[PBEsol] rutile TiO2 with 2 Al for Ti and 1 O vacancy in 8 formula units, lowest arrangement found, (110) film at -2% biaxial strain, space group Cm (remark: not checked against measurements): calculated VBM–CBM gap = 2.19 eV
[HSE06] erbium-doped HfO2, monoclinic P21/c polymorph, 18.8% cation-site substitution, 4.69% of O sites vacant as compensation, stress-free, one quasi-random Hf26Er6O61 cell (remark: not checked against measurements; 4f levels left out): calculated VBM–CBM gap (counting any defect levels) = 5.36 eV
[HSE06 on r2SCAN+rVV10 geometries] Sr-substituted polar orthorhombic Hf0.5Zr0.5O2 with Sr on 3.12% of cation sites and 1.56% of the O sites vacant to compensate it, (111) film at +2% biaxial strain, one quasi-random Zr16Hf15SrO63 cell (remark: not checked against measurements): calculated VBM–CBM gap (counting any defect levels) = 5.14 eV
[HSE06 on r2SCAN+rVV10 geometries] Ca-doped antipolar orthorhombic Pbca ZrO2 with 3.12% Ca on the cation sites and 1.56% charge-compensating O vacancies on the O sites, clamped to the polar phase's (001) plane at -1% biaxial strain, in its own lowest orientation, one quasi-random Zr31CaO63 cell (remark: not checked against measurements): calculated VBM–CBM gap (counting any defect levels) = 5.20 eV